Computed values

HSE06 on r²SCAN+rVV10 geometries run on an interstitial O at the 180° domain wall on (010) in polar orthorhombic (Pca21) HfO2, with the tetragonal pattern reversed and the polar layers in register, which is locally Pbca, charge -2, defect at (0, 0, 0.5) of the non-polar parent's cell, one defect per 53 Å² of wall, wall moving with oxygen crossing the cation plane (remark: not checked against measurements) finished: domain-wall propagation barrier in the absence of the defect, at equal wall area = 0.930 eV
r2SCAN run on low-density amorphous InGaZnO4 (5.24 g/cm³), Zn atom (bonded to 4 O; 2.56 Å from the defect) at interstitial H (charge -1; as a hydroxyl; nearest metals Zn at 2.4 Å, Zn at 2.5 Å, Zn at 2.6 Å, In at 3.1 Å and Ga at 3.3 Å) (remark: not checked against measurements; a learned potential made the glass; metals trap two of the electrons, and in HSE06 such forms are almost never as stable as charge +1; includes a lasting rearrangement of the glass; without the cell's charged background, about 0.2 eV higher per unit of positive charge; with the core hole its sign may differ) finished: initial-state Zn 1s core-level binding energy shift relative to the Zn average in the defect-free film = -0.01 eV, Zn 1s binding energy shift in the initial-state approximation, relative to the same atom without the defect = 0.38 eV
PBEsol run on B1 magnesia, B(i) migration, path: the lowest for long-range travel, charge +3 (remark: not checked against measurements) finished: diffusion barrier = 2.48 eV, activation volume for migration (positive when the barrier increases with pressure) = 5.9 Å^3, dE_m/dε for in-plane biaxial strain, (001) plane (ε > 0 in tension, min. over orientations) = -278 meV/%, strain derivative of the migration barrier for biaxial strain in the (001) plane (tensile positive), maximum over orientations = 20 meV/%, smallest signed change in migration barrier per unit tensile strain over all orientations, uniaxial stress along [110] = -210 meV/%, maximum strain derivative of the migration barrier over orientations, uniaxial stress along [110] (tensile strain positive) = 12 meV/%
r²SCAN-D4//ωB97X-D3(BJ) run on gaseous 2-C4F8, name: (E)-octafluoro-2-butene (remark: not checked against measurements; the ion is twisted about the double bond) finished: vertical detachment energy (VDE) of the anion = 2.57 eV